First-principles data

Mg2Ni3O6 (space group C2/m, no. 12) by hybrid DFT (HSE06) -> volume 9.6 A^3/atom
CsLa12Zn6Ge5AsO13 (space group Pm, no. 6) by DFT (r2SCAN) -> volume 19.8 A^3/atom
KGd2H2S2 (space group R-3m, no. 166), (0001) surface plane by DFT (r2SCAN) -> vacuum work function 1.77 eV
Ti2TaGa2C2 (space group R-3m, no. 166) by DFT (r2SCAN) -> computed Eg 0.00 eV
Na3AuO2 (space group Ibam, no. 72), (112) surface plane by DFT (r2SCAN) -> IP 3.33 eV
α2-Au3Zn, (310) surface plane by DFT (r2SCAN) -> surface energy 0.97 J m⁻²
TiSi2O6 (space group C2/c, no. 15), (101) surface plane by DFT (r2SCAN) -> surface energy 0.89 J m⁻²
Zn5HfV5BO21 (space group P1, no. 1) by r2SCANh -> ρ 4.73 g cm⁻³, energy relative to the most stable decomposition products 54 meV/atom
Nb5C4H (space group I4/m, no. 87), (001) surface plane by DFT (r2SCAN) -> vacuum work function 3.60 eV
Al3GeP2 (space group I-4m2, no. 119) by DFT (PBEsol) -> shear modulus G 34 GPa, Young's modulus 88 GPa
DySbTe (space group P4/nmm) by DFT (r2SCAN) -> ρ 8.13 g cm⁻³, energy relative to the most stable decomposition products -44 meV/atom, density of states at the Fermi level 0.17 per eV per atom
HePd7Al12 (space group P3m1, no. 156), nonmagnetic calculation by DFT (r2SCAN) -> volume 16.3 A^3/atom
SrPb2In2O8 (space group P2_1/m, no. 11) by DFT (r2SCAN) -> net magnetic moment μ 0.00 Bohr magnetons per atom
Be5TiN4 (space group Pmmn, no. 59) by DFT (r2SCAN) -> formation energy -1.20 eV/atom
Zn2SnSiAs4 (space group I-4), (121) surface by DFT (r2SCAN) -> surface energy 0.75 J m⁻²
In2AsSe (space group P-3m1, no. 164) by hybrid DFT (HSE06) -> computed Eg 0.38 eV
Zr3Os3BP2 (space group P-62m, no. 189) by DFT (PBEsol) -> net magnetic moment μ 0.00 Bohr magnetons per atom
BaAg2O4 (space group I4_1/a, no. 88) by DFT (r2SCAN) -> bulk elastic modulus 97 GPa
Ti2BO (space group Cmcm, no. 63), compare: mixture by RPBE -> RPBE equilibrium volume 10.36 A^3/atom, energy of formation E_f at the RPBE level -1.572 eV/atom, maximum local magnetic moment (RPBE) 0.00 μ_B
ScZr2Ir3SnTe2 (space group Cm, no. 8), (010) surface plane by RPBE -> ΔE_C (RPBE) 2.89 eV
SrPd2Ge2 (space group I4/mmm, no. 139) by DFT (r2SCAN) -> bulk elastic modulus 84 GPa
WTc4CoIr2 (space group Amm2) by DFT (r2SCAN) -> shear modulus G 163 GPa, Young's modulus 416 GPa
NaAlGe (space group P4/nmm) by DFT (r2SCAN) -> weighted surface energy of the Wulff shape 0.44 J m⁻², surface area fraction of the dominant form on the equilibrium crystal shape 45 %, flatness of the Wulff construction 2.23, degree of elongation of the equilibrium particle shape 1, sphericity of the equilibrium crystal shape 0.84, ΔEf (5 nm particle) -0.178 eV/atom
RhIrGe2 (space group Pmn2_1, no. 31), (101) surface plane by DFT (r2SCAN) -> surface energy 1.40 J m⁻²
TiCoGa5 (space group P4/mmm, no. 123), (113) surface plane, nonmagnetic calculation by DFT (r2SCAN) -> surface energy 1.14 J m⁻²
HfZr3N (space group Pmn2_1, no. 31), (010) surface plane by DFT (r2SCAN) -> surface energy 1.78 J m⁻²
UB6O12 (space group Pc, no. 7) by DFT (r2SCAN) -> ρ 3.46 g cm⁻³, energy relative to the most stable decomposition products 37 meV/atom, cohesive energy 6.70 eV/atom
KBe4P3 (space group R-3m) by DFT (r2SCAN) -> computed Eg 0.97 eV
K4Zn3H2F8 (space group I4/mmm, no. 139) by DFT (r2SCAN) -> volume 14.2 A^3/atom
Ba2NiNbO6 (space group P6_3mc, no. 186) by r2SCAN+U -> ρ 6.49 g cm⁻³, energy relative to the most stable decomposition products 35 meV/atom
BiGa2S4 (space group P4/nnc) by DFT (r2SCAN) -> net magnetic moment μ 0.00 Bohr magnetons per atom
YSc2O4 (space group Cmcm), (001) surface by DFT (r2SCAN) -> surface energy 1.39 J m⁻²